Computed values

With hybrid DFT (HSE06), we obtain for a rhenium substitutional on aluminum (ReAl) in aluminium arsenide a zero phonon line (electron capture at charge +1) of 1.35 eV, a relaxation energy (electron capture at charge +1) of 0.10 eV, an emission peak if radiative (electron capture at charge +1) of 1.24 eV and an emission width at 300 K (electron capture at charge +1) of 0.17 eV.
Calculations on an O atom (bonded to 3 Ga; 3.88 Å from the defect) at an O vacancy holding one H (charge +1; as H on metal; the missing O was bonded to 2 Ga and 1 Zn; nearest metals Ga at 1.8 Å, Ga at 2.2 Å, Zn at 2.4 Å, Ga at 2.9 Å and Ga at 3.1 Å) in amorphous gallium-zinc oxide (5:1 Ga:Zn) with LAK on r2SCAN geometries (remark: such values missed their lab check; a learned potential made the glass) yield a quadrupole coupling C_Q of ¹⁷O of 5.66 MHz.